Calculated properties

Within r2SCAN+rVV10 with HSE06 band edges, Pm-3m NbO(110) on Imma Zn2SnO4(010) [spinel (110)], fit 2 (remark: this method failed a lab check: a barrier's change between two metals on one substrate) is found to have an electron barrier of 0.398 eV and a hole barrier of 2.42 eV. the TiAl(101)/CaO(100) interface was studied in r2SCAN+rVV10 (remark: this method failed a lab check: work of separation), where its work of separation equals 1.05 J/m². Within r2SCAN+rVV10, the Lu2O3(100)/Sr4P2O(001) interface is found to have a work of separation of 1.69 J/m², a shortest distance across of 2.35 Å and an interface dipole of -1.17 eV. Within r2SCAN+rVV10, the TiN(001)–HfO2(110) (polar orthorhombic hafnia structure) interface (remark: this method failed a lab check: a work of adhesion's change between two substrates) is found to have a work of separation of 1.56 J/m², a work of adhesion (at most twice the metal's surface energy) of 1.56 J/m² and a contact angle of 97.2 degrees. the Cu2GeTe3(101)/Cu2MgSiSe4(110) interface was studied in r2SCAN+rVV10, where its shortest distance across equals 2.38 Å and its interface dipole equals 0.256 eV. the FeSe2(010)/Ga7Te10(01-12) interface was studied in r2SCAN+rVV10, where its work of separation equals 0.642 J/m², its shortest distance across equals 2.42 Å and its interface dipole equals 0.341 eV. Within r2SCAN meta-GGA, chalcopyrite ZnGeP2 in I-42d is found to have a density of 4.17 g/cm³, an energy above competing phases of -42 meV/atom and a cohesive energy of 3.32 eV/atom. Measurements on it find a density of 4.17 g/cm³ (chalcopyrite). CaTaB4 in Pbam was studied in r2SCAN meta-GGA, where its density equals 6.62 g/cm³, its energy above competing phases equals 171 meV/atom, its cohesive energy equals 6.22 eV/atom and its states at Fermi level equals 0.31 per eV per atom.